crystal & symmetry & theory & m* (hole polaron) [mₑ] \\
\hline
C10H10LiNO3 & C2, #5 & r2SCAN+rVV10 and r2SCAN & 15 \\